PBEsol predicts that the (10-11) surface of CaAl2Ge2 (space group P-3m1) (13.0 Å film) has a DOS within ~0.2 eV of E_F of 0.071 states/eV per atom. PBEsol gives the (010) facet of hafnium titanium niobium nitride HfTiNbN₃ (space group Imm2) (8.7 Å slab) a DOS within ~0.2 eV of E_F of 0.434 states/eV per atom. LDA (VWN) predicts that epsilon-Cu₃Sn(100) surface (space group Pmmn) (4.3 Å slab) has a DOS within ~0.2 eV of E_F of 0.525 states/eV per atom. PBE predicts that a two-dimensional (2D) nanosheet of Hf1 Se1 Te1 (space group P3m1) (3L) has a DOS within ~0.2 eV of E_F of 0.208 states/eV per atom. PBE predicts that rocksalt titanium(III) nitride(001) surface (8.5 Å slab) has a DOS within ~0.2 eV of E_F of 0.529 states/eV per atom. PBE predicts that the (010) surface of CuSn4 (space group Ccce) (18.1 Å film) has a DOS within ~0.2 eV of E_F of 0.512 states/eV per atom. WC predicts that a two-dimensional (2D) nanosheet of 2H-tantalum disulphide (1 ML) has a DOS within ~0.2 eV of E_F of 0.727 states/eV per atom. PBEsol predicts that the (100) facet of barium magnesium germanide BaMgGe (space group P4/nmm) (6.9 Å slab) has a DOS within ~0.2 eV of E_F of 0.521 states/eV per atom. r²SCAN gives intermetallic Ti₂Mo₅ (space group C2/m) a DOS within ~0.2 eV of E_F of 0.820 states/eV per atom. vdW-DF-C09 gives the (100) facet of cobalt nickel silicide CoNiSi₂ (space group Pmn2₁) (4.8 Å slab) a DOS within ~0.2 eV of E_F of 0.613 states/eV per atom. r²SCAN predicts that intermetallic CoAl₃(111) surface (space group Pm3̄m) (13.0 Å slab) has a DOS within ~0.2 eV of E_F of 0.407 states/eV per atom. PBE gives the (100) surface of tetragonal BaNi2As2 (space group I4/mmm) (12.2 Å film) a DOS within ~0.2 eV of E_F of 0.670 states/eV per atom. PBE gives intermetallic InGa₄(100) surface (space group P4/nbm) (8.6 Å slab) a DOS within ~0.2 eV of E_F of 0.349 states/eV per atom. r²SCAN gives CsCl-type GdCd (space group Pm3̄m) a DOS within ~0.2 eV of E_F of 0.574 states/eV per atom, an average electron speed at the Fermi level of 4.919 10⁵ m/s, a spin polarisation in the vicinity of the Fermi level of 1.29 % and a maximum site-projected spin moment of 7.363 Bohr magnetons. r²SCAN+rVV10 gives a film, in (100) orientation, of intermetallic SrAl₄ (around 11 Å in thickness) a DOS within ~0.2 eV of E_F of 0.327 states/eV per atom. r²SCAN gives the (010) surface of W2C (space group Pbcn) (6.0 Å film) a DOS within ~0.2 eV of E_F of 0.618 states/eV per atom.